Calculated properties

- Ru3Si2V [#123]: DFT-PBEsol second-order elastic constant C13 196.9 GPa, second-order elastic constant C33 427.8 GPa, second-order elastic constant C44 111.7 GPa, Poisson's ratio from the Hill-averaged bulk and shear moduli 0.304, vL (polycrystal) 6.999 km s⁻¹, transverse acoustic velocity vT in polycrystalline form 3.714 km s⁻¹
- FrLiHgSe2 [I-4m2]: DFT-PBEsol second-order elastic constant C13 16.02 GPa, second-order elastic constant C33 35.22 GPa, second-order elastic constant C44 14.42 GPa, Poisson's ratio from the Hill-averaged bulk and shear moduli 0.252, vL (polycrystal) 2.551 km s⁻¹, transverse acoustic velocity vT in polycrystalline form 1.470 km s⁻¹
- AuBaO2 [#166]: DFT-PBEsol second-order elastic constant C13 42.55 GPa, second-order elastic constant C33 95.33 GPa, second-order elastic constant C44 7.66 GPa, Poisson's ratio from the Hill-averaged bulk and shear moduli 0.390, vL (polycrystal) 3.113 km s⁻¹, transverse acoustic velocity vT in polycrystalline form 1.324 km s⁻¹
- Fe3CoNi [P4mm]: DFT-PBEsol second-order elastic constant C13 71.13 GPa, second-order elastic constant C33 170.6 GPa, second-order elastic constant C44 110.9 GPa, maximum spin magnetic moment on a single atom 2.554 Bohr magnetons, Poisson's ratio from the Hill-averaged bulk and shear moduli 0.252, vL (polycrystal) 4.747 km s⁻¹
- H2PdRb2 [#139]: DFT-PBEsol second-order elastic constant C13 6.92 GPa, second-order elastic constant C33 32.95 GPa, second-order elastic constant C44 4.87 GPa, Poisson's ratio from the Hill-averaged bulk and shear moduli 0.283, vL (polycrystal) 2.592 km s⁻¹, transverse acoustic velocity vT in polycrystalline form 1.427 km s⁻¹
- IrNi [I41/amd]: DFT-PBEsol second-order elastic constant C13 239.6 GPa, second-order elastic constant C33 504.0 GPa, second-order elastic constant C44 185.4 GPa, Poisson's ratio from the Hill-averaged bulk and shear moduli 0.298, vL (polycrystal) 5.494 km s⁻¹, transverse acoustic velocity vT in polycrystalline form 2.946 km s⁻¹
- Ti3IrCo2 [P4/mmm]: DFT-PBEsol second-order elastic constant C13 183.1 GPa, second-order elastic constant C33 259.6 GPa, second-order elastic constant C44 71.39 GPa, maximum spin magnetic moment on a single atom 0.712 Bohr magnetons, Poisson's ratio from the Hill-averaged bulk and shear moduli 0.362, vL (polycrystal) 5.453 km s⁻¹
- AgAs2Rb5 [#166]: DFT-PBEsol second-order elastic constant C13 5.13 GPa, second-order elastic constant C33 40.98 GPa, second-order elastic constant C44 3.56 GPa, Poisson's ratio from the Hill-averaged bulk and shear moduli 0.324, vL (polycrystal) 2.533 km s⁻¹, transverse acoustic velocity vT in polycrystalline form 1.293 km s⁻¹
- Ga3Ge2La3Mn [#189]: DFT-PBEsol (remark: not the ground state) second-order elastic constant C13 53.22 GPa, second-order elastic constant C33 148.6 GPa, second-order elastic constant C44 72.88 GPa, maximum spin magnetic moment on a single atom 2.927 Bohr magnetons, Poisson's ratio from the Hill-averaged bulk and shear moduli 0.240, vL (polycrystal) 4.341 km s⁻¹
- BiNOTh2 [#119]: DFT-PBEsol second-order elastic constant C13 61.50 GPa, second-order elastic constant C33 145.8 GPa, second-order elastic constant C44 28.98 GPa, Poisson's ratio from the Hill-averaged bulk and shear moduli 0.296, vL (polycrystal) 3.861 km s⁻¹, transverse acoustic velocity vT in polycrystalline form 2.079 km s⁻¹
- CuNi3Pt12 [#123]: DFT-PBEsol second-order elastic constant C13 221.9 GPa, second-order elastic constant C33 364.7 GPa, second-order elastic constant C44 124.0 GPa, maximum spin magnetic moment on a single atom 0.662 Bohr magnetons, Poisson's ratio from the Hill-averaged bulk and shear moduli 0.336
- O6SnSrTe [#149]: DFT-PBEsol second-order elastic constant C13 51.20 GPa, second-order elastic constant C33 99.87 GPa, second-order elastic constant C44 39.51 GPa, Poisson's ratio from the Hill-averaged bulk and shear moduli 0.294, vL (polycrystal) 5.338 km s⁻¹, transverse acoustic velocity vT in polycrystalline form 2.885 km s⁻¹
- TiWP2 [P-3m1]: DFT-PBEsol second-order elastic constant C13 162.7 GPa, second-order elastic constant C33 393.4 GPa, second-order elastic constant C44 227.1 GPa, Poisson's ratio from the Hill-averaged bulk and shear moduli 0.225, vL (polycrystal) 6.649 km s⁻¹, transverse acoustic velocity vT in polycrystalline form 3.961 km s⁻¹
- CoPd2Pt2 [#139]: DFT-PBEsol second-order elastic constant C13 183.4 GPa, second-order elastic constant C33 314.9 GPa, second-order elastic constant C44 107.5 GPa, maximum spin magnetic moment on a single atom 2.016 Bohr magnetons, Poisson's ratio from the Hill-averaged bulk and shear moduli 0.326, vL (polycrystal) 4.799 km s⁻¹
- TiVN [P3m1]: DFT-PBEsol second-order elastic constant C13 109.9 GPa, second-order elastic constant C33 457.7 GPa, second-order elastic constant C44 95.96 GPa, Poisson's ratio from the Hill-averaged bulk and shear moduli 0.266, vL (polycrystal) 8.355 km s⁻¹, transverse acoustic velocity vT in polycrystalline form 4.718 km s⁻¹
- MgSb2Zr [#164]: DFT-PBEsol second-order elastic constant C13 51.90 GPa, second-order elastic constant C33 110.5 GPa, second-order elastic constant C44 57.91 GPa, Poisson's ratio from the Hill-averaged bulk and shear moduli 0.281, vL (polycrystal) 4.337 km s⁻¹, transverse acoustic velocity vT in polycrystalline form 2.395 km s⁻¹
- V4FeGe3 [I4/mcm]: DFT-PBEsol second-order elastic constant C13 97.36 GPa, second-order elastic constant C33 372.7 GPa, second-order elastic constant C44 83.81 GPa, maximum spin magnetic moment on a single atom 1.769 Bohr magnetons, Poisson's ratio from the Hill-averaged bulk and shear moduli 0.268, vL (polycrystal) 6.625 km s⁻¹
- Co3Pd2 [#187]: DFT-PBEsol second-order elastic constant C13 138.9 GPa, second-order elastic constant C33 374.3 GPa, second-order elastic constant C44 62.38 GPa, maximum spin magnetic moment on a single atom 2.025 Bohr magnetons, Poisson's ratio from the Hill-averaged bulk and shear moduli 0.332
- BaO8S2Sr [#164]: DFT-PBEsol second-order elastic constant C13 36.04 GPa, second-order elastic constant C33 78.64 GPa, second-order elastic constant C44 27.93 GPa, Poisson's ratio from the Hill-averaged bulk and shear moduli 0.329
- NaIrS2 [P-3m1]: vdW-DF3-opt2 second-order elastic constant C13 41.27 GPa, second-order elastic constant C33 97.12 GPa, second-order elastic constant C44 30.24 GPa, Poisson's ratio from the Hill-averaged bulk and shear moduli 0.273, vL (polycrystal) 4.542 km s⁻¹, transverse acoustic velocity vT in polycrystalline form 2.539 km s⁻¹
- AuBi2Cs3Rb2 [#166]: DFT-PBEsol second-order elastic constant C13 4.07 GPa, second-order elastic constant C33 33.62 GPa, second-order elastic constant C44 3.47 GPa, Poisson's ratio from the Hill-averaged bulk and shear moduli 0.306, vL (polycrystal) 1.975 km s⁻¹, transverse acoustic velocity vT in polycrystalline form 1.045 km s⁻¹
- Al2AsGaP2 [#119]: DFT-PBEsol second-order elastic constant C13 60.04 GPa, second-order elastic constant C33 123.1 GPa, second-order elastic constant C44 57.77 GPa, Poisson's ratio from the Hill-averaged bulk and shear moduli 0.264, empirically predicted hardness HV 6.857 GPa
- AlMn3Nb2 [#194]: DFT-PBEsol second-order elastic constant C13 144.4 GPa, second-order elastic constant C33 370.5 GPa, second-order elastic constant C44 81.29 GPa, maximum spin magnetic moment on a single atom 0.680 Bohr magnetons, Poisson's ratio from the Hill-averaged bulk and shear moduli 0.371, vL (polycrystal) 6.212 km s⁻¹
- CaAgAsO4 [I-4]: DFT-PBEsol second-order elastic constant C13 49.05 GPa, second-order elastic constant C33 45.59 GPa, second-order elastic constant C44 5.50 GPa, Poisson's ratio from the Hill-averaged bulk and shear moduli 0.448, vL (polycrystal) 3.849 km s⁻¹, transverse acoustic velocity vT in polycrystalline form 1.182 km s⁻¹
- NaRbSe [#129]: DFT-PBEsol second-order elastic constant C13 16.09 GPa, second-order elastic constant C33 33.21 GPa, second-order elastic constant C44 10.13 GPa, Poisson's ratio from the Hill-averaged bulk and shear moduli 0.274, vL (polycrystal) 3.259 km s⁻¹, transverse acoustic velocity vT in polycrystalline form 1.819 km s⁻¹
- AlScZr [#107]: DFT-PBEsol second-order elastic constant C13 81.35 GPa, second-order elastic constant C33 107.7 GPa, second-order elastic constant C44 93.31 GPa, Poisson's ratio from the Hill-averaged bulk and shear moduli 0.277, vL (polycrystal) 5.825 km s⁻¹, transverse acoustic velocity vT in polycrystalline form 3.237 km s⁻¹
- MoTaW2 [#99]: DFT-PBEsol second-order elastic constant C13 183.8 GPa, second-order elastic constant C33 478.3 GPa, second-order elastic constant C44 116.1 GPa, Poisson's ratio from the Hill-averaged bulk and shear moduli 0.305, vL (polycrystal) 5.207 km s⁻¹, transverse acoustic velocity vT in polycrystalline form 2.760 km s⁻¹
- V5Co8 [R-3m]: DFT-PBEsol second-order elastic constant C13 137.8 GPa, second-order elastic constant C33 443.3 GPa, second-order elastic constant C44 96.61 GPa, maximum spin magnetic moment on a single atom 1.016 Bohr magnetons, Poisson's ratio from the Hill-averaged bulk and shear moduli 0.285, vL (polycrystal) 7.032 km s⁻¹
- AuCu2La [#160]: DFT-PBEsol second-order elastic constant C13 65.87 GPa, second-order elastic constant C33 121.5 GPa, second-order elastic constant C44 26.71 GPa, Poisson's ratio from the Hill-averaged bulk and shear moduli 0.351, vL (polycrystal) 3.660 km s⁻¹, transverse acoustic velocity vT in polycrystalline form 1.754 km s⁻¹
- BrCl5Cs2Ni [#107]: DFT (LDA) second-order elastic constant C13 14.77 GPa, second-order elastic constant C33 23.72 GPa, second-order elastic constant C44 11.46 GPa, median of the energy distribution of optical transitions 3.517 eV, Poisson's ratio from the Hill-averaged bulk and shear moduli 0.292
- FeTi2 [#139]: DFT-PBEsol second-order elastic constant C13 102.9 GPa, second-order elastic constant C33 263.8 GPa, second-order elastic constant C44 59.95 GPa, Poisson's ratio from the Hill-averaged bulk and shear moduli 0.315, vL (polycrystal) 6.474 km s⁻¹, transverse acoustic velocity vT in polycrystalline form 3.363 km s⁻¹
- AsLaSSr [#160]: DFT-PBEsol second-order elastic constant C13 39.38 GPa, second-order elastic constant C33 87.96 GPa, second-order elastic constant C44 44.68 GPa, Poisson's ratio from the Hill-averaged bulk and shear moduli 0.242, vL (polycrystal) 4.637 km s⁻¹, transverse acoustic velocity vT in polycrystalline form 2.705 km s⁻¹